crystal  space group  case  functional  remark  result
ordered Zr0.75Ti0.25Se2  Amm2  -  PBE  -  hole mass (harmonic mean over directions) 0.273 m_e
W3MoSe4Te3S  Pm  +3.38% shear strain between [100] and [010]  LDA  -  hole mass (harmonic mean over directions) 1.137 m_e
monoclinic HfO2  -  +0.8% uniaxial strain along [010]  PBE  -  hole mass (harmonic mean over directions) 2.676 m_e; energy relative to the unstrained cell 0.599 meV/atom; uniaxial stress, positive in tension 2.065 GPa
GaAl5P3As3  P3m1  -2% biaxial strain in the (0001) plane  PBEsol  -  hole mass (harmonic mean over directions) 0.298 m_e; energy relative to the unstrained cell 9.604 meV/atom; mean in-plane stress, positive in tension -3.659 GPa
ordered Sc0.5In0.5N  R-3m  -  WC  -  hole mass (harmonic mean over directions) 0.415 m_e
Sn2GeSi3N8  Pm  -2.4% uniaxial strain along [001]  PBE  doubtful  hole mass (harmonic mean over directions) 1.649 m_e
La2PbTiO6  R-3  +3.6% biaxial strain in the (0001) plane, other dimensions held  PBE  -  hole mass (harmonic mean over directions) 1.716 m_e; energy relative to the unstrained cell 31.36 meV/atom; mean in-plane stress, positive in tension 8.556 GPa
SnSi5C6  P3m1  -  TPSS  -  hole mass (harmonic mean over directions) 0.599 m_e
matlockite-type SrFBr  P4/nmm  -  PBEsol  doubtful  hole mass (harmonic mean over directions) 1.099 m_e
B1 CsI  -  +1.5% biaxial strain in the (001) plane  PBEsol  -  hole mass (harmonic mean over directions) 1.184 m_e; energy relative to the unstrained cell 1.763 meV/atom; mean in-plane stress, positive in tension 0.358 GPa
Al2S2Te  I41md  -  r2SCAN  -  hole mass (harmonic mean over directions) 1.757 m_e
In4AlGaSe3S3  Cm  -1% biaxial strain in the (001) plane  LDA  -  hole mass (harmonic mean over directions) 0.383 m_e
Ge2Sc2Te5  P-3m1  +3% uniaxial strain along [1-100]  rVV10  -  hole mass (harmonic mean over directions) 0.606 m_e; energy relative to the unstrained cell 5.054 meV/atom; uniaxial stress, positive in tension 1.801 GPa
ordered ZnSe0.5Te0.5  P3m1  -1% biaxial strain in the (10-10) plane  PBE  -  hole mass (harmonic mean over directions) 0.203 m_e; energy relative to the unstrained cell 1.684 meV/atom; mean in-plane stress, positive in tension -0.940 GPa
Mn2TiMoO7  Cm  -  PBEsol  -  hole mass (harmonic mean over directions) 1.116 m_e; largest spin moment on one atom 3.818 μB
perovskite RbMnF3  -  +2% biaxial strain in the (001) plane, other dimensions held  AM05  doubtful  hole mass (harmonic mean over directions) 2.997 m_e
Cd2B2O5  P-1  +0.5% biaxial strain in the (010) plane  PBE+D3  doubtful  hole mass (harmonic mean over directions) 3.930 m_e
ScInYN3  C2/m  -  PBE  doubtful  hole mass (harmonic mean over directions) 0.417 m_e
alpha-cristobalite-like CO2  P41212  -  rev-vdW-DF2  -  hole mass (harmonic mean over directions) 1.431 m_e
glaserite-type K3NaSe2O8  P-3m1  -1.5% uniaxial strain along [1-100]  LDA  doubtful  hole mass (harmonic mean over directions) 3.265 m_e
GaBO2S  Ima2  +2.4% shear strain between [010] and [001]  PBE  doubtful  hole mass (harmonic mean over directions) 3.539 m_e
Mg2CdSnS4  Pmm2  -  vdW-DF  doubtful  hole mass (harmonic mean over directions) 0.666 m_e
HfGeSi4N8  Pm  -  PBE  -  hole mass (harmonic mean over directions) 1.197 m_e
Cd2I3Cl  R-3m  +1.6% biaxial strain in the (0001) plane  PBE+D3(BJ)  -  hole mass (harmonic mean over directions) 0.673 m_e; energy relative to the unstrained cell 2.390 meV/atom; mean in-plane stress, positive in tension 0.798 GPa
Ca2HgGa2O6  R-3m  -  PBEsol  doubtful  hole mass (harmonic mean over directions) 1.294 m_e
W4Se3Te5  P3m1  +0.8% biaxial strain in the (0001) plane  rev-vdW-DF2  -  hole mass (harmonic mean over directions) 1.381 m_e; energy relative to the unstrained cell 1.578 meV/atom; mean in-plane stress, positive in tension 1.377 GPa
ordered Hf0.5Zr0.5O2  P-4m2  -  r2SCAN  doubtful  hole mass (harmonic mean over directions) 1.624 m_e
PbGeSi4N8  Pm  -  PBE  -  hole mass (harmonic mean over directions) 1.563 m_e; shear modulus (Hill average) 72.20 GPa; Young's modulus (Hill average) 187.4 GPa; Poisson's ratio (Hill average) 0.298; longitudinal speed of sound in a polycrystal 7.125 km/s
MoW3S2Se6  -  two-dimensional crystal  PBEsol  -  hole mass (harmonic mean over directions) 0.487 m_e
cubic double perovskite Rb2AgSbBr6  -  -  r2SCAN  -  hole mass (harmonic mean over directions) 0.339 m_e
Mg2CdZn3O6  P3m1  +1.2% biaxial strain in the (11-20) plane  r2SCAN+D4  -  hole mass (harmonic mean over directions) 1.176 m_e
ordered Ge0.25Si0.75O2  P3  -  PBE+D3(BJ)  -  hole mass (harmonic mean over directions) 1.924 m_e